First-principles data

According to optB88-vdW, tetragonal Ti₂Rh [I4/mmm] has a min. optical phonon freq. at Γ (imag. as negative) of 164.3 cm-1.

According to r²SCAN, Cs2K2OBr2 [I4/mmm] (remark: without LO-TO splitting) has an ω_max(Γ) of 255 cm-1.

According to GGA-PBEsol, tetragonal LaZn₃In [I4mm] has a bulk elastic modulus of 74 GPa.

At the SG4 level, WTaAl10 [P312] shows an E_form of -0.17 eV per atom.

At the LDA level, B11 TiAu [P4/nmm] shows an average DOS within approximately ±0.2 eV of the Fermi level of 0.528 states/eV per atom and a mean Fermi velocity ⟨v_F⟩ of 4.222 10⁵ m/s.

According to GGA-PBEsol, Hg3SeTe2 [I-4m2] (-0.75% uniaxial strain along [100]) has an E(ε) − E(0) of 0.205 meV/atom and a stress along the uniaxial loading direction (positive for tension) of -0.286 GPa.

At the HSE level, CaTi2S5 [C2] shows a V/N of 21.5 Å³/atom.

According to PET-OMAD-S+D3(BJ) (machine-learned potential), rhombohedral ordered Rb₂S₀.₅Se₀.₅ [R3̄m] has a bulk elastic modulus of 19 GPa.

At the r²SCAN+D4 level, tetragonal RbCuS [I4/mmm] (started as I4/mmm) shows a V/N of 32.2 Å³/atom.

According to SevenNet-0 (machine-learned potential), AuIn3Sb2Te2 [P-4m2] has a bulk elastic modulus of 37 GPa.

At the GGA-PBEsol level, monoclinic TlAlPAs [Cm] shows a V/N of 24.7 Å³/atom.

At the MS-PBEl level, tetragonal SrCuPF [P4/nmm] shows an E_form of -1.74 eV per atom.